Relaxed structures from a DFT study of GaAlAs2 (P-4m2) with Zn on 12.5% of the Ga sites (1.4×10²¹ cm⁻³); ordered alloy, periodic array of neutral dopants, at the undoped r2SCAN lattice

They can include metastable forms, forms that only their symmetry keeps from distorting, and reference structures, such as a clean host or a free molecule. Many lattices were held, and may come from another functional.

A doped cell (Al8Ga7ZnAs16), relaxed in r2SCAN on the undoped crystal's lattice:
{"group": "I-42m", "cell": {"a": 11.354, "c": 11.338}, "sites": [["Al", "16j", 0.0017, 0.2494, 0.2494], ["As", "8i", 0.1245, 0.1245, 0.1248], ["As", "8i", 0.1246, 0.1246, 0.6259], ["As", "16j", 0.1247, 0.3745, 0.8751], ["Ga", "2b", 0, 0, 0.5], ["Ga", "4c", 0, 0.5, 0], ["Ga", "8i", 0.2494, 0.2494, 0.0019], ["Zn", "2a", 0, 0, 0]]}
